compound; case; functional; remark; result
a free-standing (-101) film of 12 cation layers cut from monoclinic (P21/c) Hf0.5Zr0.5O2; Hf and Zr in alternate planes, bare; r²SCAN+rVV10; not checked against measurements; "mean bond length in cation layer 1 (counted from the surface, mean of both faces) 2.064 Å; mean bond length in cation layer 2 (counted from the surface, mean of both faces) 2.131 Å; mean bond length in cation layer 3 (counted from the surface, mean of both faces) 2.139 Å; mean bond length in cation layer 4 (counted from the surface, mean of both faces) 2.135 Å; mean bond length in cation layer 5 (counted from the surface, mean of both faces) 2.135 Å; mean bond length in cation layer 6 (counted from the surface, mean of both faces) 2.135 Å"
free-standing (001) slab of polar orthorhombic (Pca21) ZrO2 with 3 cation layers; c as the polar axis, 1×2 slab, 1 O²⁻ removed from the negative side and placed on the positive side in each 53 Å² cell; r²SCAN+rVV10; "not checked against measurements; it may have no barrier to the lower form; only metastable"; "mean bond length in cation layer 1 (counted from the polarization's positive face) 2.053 Å; mean bond length in cation layer 2 (counted from the polarization's positive face) 2.133 Å; mean bond length in cation layer 3 (counted from the polarization's positive face) 2.078 Å"
a free-standing (100) film of 6 cation layers cut from polar orthorhombic (Pca21) HfO2; polar axis c, at -3% biaxial strain, bare; r²SCAN+rVV10; not checked against measurements; "mean bond length in cation layer 1 (counted from the surface, mean of both faces) 2.027 Å; mean bond length in cation layer 2 (counted from the surface, mean of both faces) 2.093 Å; mean bond length in cation layer 3 (counted from the surface, mean of both faces) 2.106 Å"